Calculated properties

formula & space group & case & functional & remark & result \\
\hline
tetragonal Ti$_2$Ru$_3$Ga & P4/mmm & - & r²SCAN+SOC & - & density of states within about 0.2 eV of the Fermi energy 0.381 states/eV per atom \\
(110) tetragonal Y$_2$HfP$_3$ surface & I4/mmm & 13.6-Å-thick slab & DFT-PBEsol & - & density of states within about 0.2 eV of the Fermi energy 0.264 states/eV per atom \\
Ni3AuZn2 & P4/mmm & (110) surface, 7.9 Å film & DFT-PBEsol & - & density of states within about 0.2 eV of the Fermi energy 0.510 states/eV per atom \\
trigonal LaIrCoO$_6$ & P312 & - & DFT-r2SCAN & - & density of states within about 0.2 eV of the Fermi energy 0.147 states/eV per atom; spin polarization around the Fermi energy 0.11 %; highest spin moment of any atom 1.140 Bohr magnetons \\
trigonal Nb$_3$CrAl$_2$C$_2$ & P3m1 & - & DFT-HSE06 & - & density of states within about 0.2 eV of the Fermi energy 0.297 states/eV per atom \\
(110) tetragonal V$_5$Ir$_4$Pt surface & P4/mmm & 7.7-Å-thick slab & DFT-r2SCAN & - & density of states within about 0.2 eV of the Fermi energy 1.214 states/eV per atom \\
Hf2Zr2TiN5 & I4mm & (110) surface, 6.7 Å film & DFT-r2SCAN & - & density of states within about 0.2 eV of the Fermi energy 0.359 states/eV per atom \\
(100) tetragonal ScRhPtIn surface & I-4m2 & 8.5-Å-thick slab & DFT-PBEsol & - & density of states within about 0.2 eV of the Fermi energy 0.441 states/eV per atom \\
(100) tetragonal LaRuNiGa$_2$ surface & P4/nmm & 8.7-Å-thick slab & DFT-PBEsol & doubtful & density of states within about 0.2 eV of the Fermi energy 0.650 states/eV per atom \\
Ti3VC2Sb2 & P3m1 & (11-20) surface, 6.4 Å film & DFT (LDA) & - & density of states within about 0.2 eV of the Fermi energy 0.630 states/eV per atom \\
Mg3RhCu2 & - & (110) film, about 9 Å thick, with Ag for the outermost Mg & HSEsol & doubtful & density of states within about 0.2 eV of the Fermi energy 0.277 states/eV per atom \\
Cu8In & I4/mmm & - & DFT-PBEsol & - & density of states within about 0.2 eV of the Fermi energy 0.319 states/eV per atom \\